compound; symmetry; case; method; remark; result
4H-SiC; #186; Rh-on-C substitution, 4H polytype, C k site, charge state -1, Rh relaxed off-site, free-carrier scattering neglected, directionally averaged; HSE06 (partly with r2SCAN force constants) + T-matrix and Boltzmann transport; "the same calculation in r2SCAN missed its lab check on dopants that give free carriers; the defect's scattering is probably a little low; from a small supercell, whose images affect the defect strongly"; "κph (T = 300 K, n_def = 1 × 10¹⁷ cm⁻³) 465 W m-1 K-1; lattice thermal conductivity κL (300 K, 1e18 defects/cm³) 424 W m-1 K-1; phonon contribution to the thermal conductivity at room temperature with 1 × 10¹⁹ defects per cm³ 310 W m-1 K-1; κph (T = 300 K, N_def = 1 × 10²⁰ cm⁻³) 148 W m-1 K-1"
bixbyite In2O3; #206; interstitial Ni, N_defect = 1e20 cm^-3, charge state +4, free-carrier scattering omitted; r2SCAN + T-matrix and Boltzmann transport; "this method missed its lab check on dopants that give free carriers; the defect's scattering is probably a little low"; "LTC at room temperature with a 20 nm boundary MFP 2.73 W m-1 K-1; LTC at room temperature with a 100 nm boundary MFP 3.83 W m-1 K-1; LTC at room temperature with a 1000 nm boundary MFP 5.91 W m-1 K-1"